DFT results

At the r2SCAN+rVV10 level, Cs2SiICl3 [Pnma] (window: 120 400) shows a scattering efficiency of the strongest Raman line between 120 and 400 cm⁻¹ of 512.7 10⁻⁹ per cm and steradian, a scattering efficiency of all the Raman lines between 120 and 400 cm⁻¹, longitudinal ones aside of 1519.5 10⁻⁹ per cm and steradian, a share of the strongest Raman line between 120 and 400 cm⁻¹ in the spectrum's area of 24 % and a highest vibration at Γ, without the longitudinal shift of 411 cm⁻¹.